compound & system & functional & remark & result \\
\hline
the aqueous cleavage of the Si-O bond of Si(CH3)(OH)2-OH (a cluster model of a low-k organosilicate) by OH⁻ & 3 further explicit waters, etchant at 1 mol/L, associative path & r2SCAN-D4/SMD//B3LYP-D4 & this method missed its lab check & Gibbs energy of the reactant complex relative to the separated reactants (25 °C) -4.9 kJ/mol; Gibbs energy of the first transition state relative to the separated reactants (Si-O forms, 25 °C) 46.0 kJ/mol; Gibbs energy of the intermediate relative to the separated reactants (adduct, 25 °C) 37.1 kJ/mol; Gibbs energy of the second transition state relative to the separated reactants (Si-O breaks, 25 °C) 46.0 kJ/mol; Gibbs energy of the product complex relative to the separated reactants (25 °C) -5.2 kJ/mol \\
the aqueous cleavage of the W-N bond of WO2(OH)-NHWO2OH (a cluster model of the oxidised surface of a nitride of W) by water & 3 further explicit waters, in pure water, hydrolysis & ωB97M-V/SMD//B3LYP-D4 & this method missed its lab check; includes the metal's uptake of water; the metal may hold too few waters; forms with a further bridge, which can be much lower, were left out & Gibbs energy of the reactant complex relative to the separated reactants (25 °C) -56.7 kJ/mol; Gibbs energy of the transition state relative to the separated reactants (W-N breaks, 25 °C) -29.8 kJ/mol; Gibbs energy of the product complex relative to the separated reactants (25 °C) -103.0 kJ/mol \\
wet-etch step in which HF$_{2}$⁻(aq) cleaves the Si-Si bond of SiH$_{3}$-SiH$_{3}$ (cluster model of Si) & no extra explicit H2O, [etchant] = 1 M, associative mechanism & DLPNO-CCSD(T)/CBS//B3LYP-D4 plus ωB97M-V/SMD solvation & this method missed its lab check; with so few waters the separated reactants lie too high, so the etchant seems too reactive & Gibbs energy of the reactant complex relative to the separated reactants (25 °C) 26.1 kJ/mol; Gibbs energy of the first transition state relative to the separated reactants (Si-F forms, 25 °C) 69.9 kJ/mol; Gibbs energy of the intermediate relative to the separated reactants (adduct, 25 °C) 54.8 kJ/mol; Gibbs energy of the second transition state relative to the separated reactants (Si-Si breaks and H transfer, 25 °C) 75.1 kJ/mol; Gibbs energy of the product complex relative to the separated reactants (25 °C) -87.8 kJ/mol \\
breaking of the silicon-silicon bond in Si(OH)$_{3}$-Si(SiH$_{3}$)$_{3}$ (a molecular model of silicon) by HF under aqueous conditions & 3 extra explicit H2O, [etchant] = 1 M, associative pathway & PBE0-D3(BJ)/SMD//B3LYP-D4 & this method missed its lab check & Gibbs energy of the reactant complex relative to the separated reactants (25 °C) 12.6 kJ/mol; Gibbs energy of the first transition state relative to the separated reactants (Si-F forms, 25 °C) 55.1 kJ/mol; Gibbs energy of the first intermediate relative to the separated reactants (adduct, 25 °C) 49.2 kJ/mol; Gibbs energy of the second transition state relative to the separated reactants (Si-Si breaks, 25 °C) 51.2 kJ/mol; Gibbs energy of the second intermediate relative to the separated reactants (with the bond broken and a new group on the center, 25 °C) 28.9 kJ/mol; Gibbs energy of the product complex relative to the separated reactants (25 °C) -79.5 kJ/mol \\
Si cluster model SiH(SiH$_{3}$)$_{2}$-H undergoing Si-H oxidation by aqueous HO$_{2}$⁻ & with 2 extra water molecules treated explicitly, 1 mol L⁻¹ etchant, oxidation via a multistep mechanism & DLPNO-CCSD(T)/CBS//B3LYP-D4 plus ωB97M-V/SMD solvation & this method missed its lab check & Gibbs energy of the reactant complex relative to the separated reactants (25 °C) 32.2 kJ/mol; Gibbs energy of the first transition state relative to the separated reactants (Si-O forms, 25 °C) 37.8 kJ/mol; Gibbs energy of the intermediate relative to the separated reactants (adduct, 25 °C) 33.1 kJ/mol; Gibbs energy of the second transition state relative to the separated reactants (H-O forms, Si-H breaks, O-O breaks and H transfer, 25 °C) 73.9 kJ/mol; Gibbs energy of the product complex relative to the separated reactants (25 °C) -421.6 kJ/mol \\
the aqueous cleavage of the Si-O bond of Si(CH3)2(OH)-OH (a cluster model of a low-k organosilicate) by water & 3 further explicit waters, in pure water, associative path & ωB97M-V/SMD//B3LYP-D4 & this method missed its lab check & Gibbs energy of the reactant complex relative to the separated reactants (25 °C) 12.5 kJ/mol; Gibbs energy of the first transition state relative to the separated reactants (Si-O forms and 3 H transfers, 25 °C) 130.9 kJ/mol; Gibbs energy of the first intermediate relative to the separated reactants (adduct, 25 °C) 119.7 kJ/mol; Gibbs energy of the second intermediate relative to the separated reactants (adduct, 25 °C) 136.8 kJ/mol; Gibbs energy of the third intermediate relative to the separated reactants (adduct, 25 °C) 120.7 kJ/mol; Gibbs energy of the fourth transition state relative to the separated reactants (Si-O breaks and 3 H transfers, 25 °C) 130.0 kJ/mol \\
Si-O hydrolysis in Si(NH$_{2}$)(OH)$_{2}$-OSiH$_{3}$ (SiON cluster model, aqueous, NH$_{3}$-assisted) & 3 extra explicit H2O, [etchant] = 1 M, associative pathway & ωB97M-V/SMD//B3LYP-D4 & this method missed its lab check & Gibbs energy of the reactant complex relative to the separated reactants (25 °C) 22.9 kJ/mol; Gibbs energy of the first transition state relative to the separated reactants (Si-O forms and H transfer, 25 °C) 45.6 kJ/mol; Gibbs energy of the intermediate relative to the separated reactants (adduct, 25 °C) 15.3 kJ/mol; Gibbs energy of the second transition state relative to the separated reactants (Si-O breaks, 25 °C) 58.7 kJ/mol; Gibbs energy of the product complex relative to the separated reactants (25 °C) 29.3 kJ/mol \\
Si-Si bond oxidation by H$_{2}$O$_{2}$ in water (silicon cluster model SiH$_{2}$(SiH$_{3}$)-SiH$_{3}$) & with 4 extra water molecules treated explicitly, 1 mol L⁻¹ etchant, oxidation via a multistep mechanism & ωB97M-V/SMD//B3LYP-D4 & this method missed its lab check & Gibbs energy of the reactant complex relative to the separated reactants (25 °C) 28.5 kJ/mol; Gibbs energy of the intermediate relative to the separated reactants (with the bond whole, 25 °C) 94.8 kJ/mol; Gibbs energy of the second transition state relative to the separated reactants (Si-O forms, Si-Si breaks and O-O breaks, 25 °C) 118.6 kJ/mol; Gibbs energy of the product complex relative to the separated reactants (25 °C) -467.8 kJ/mol \\